Simulation summary

Calculations on CaCu2GaSi [No. 107] with HSE06 yield a volume per atom of 17.3 A^3/atom.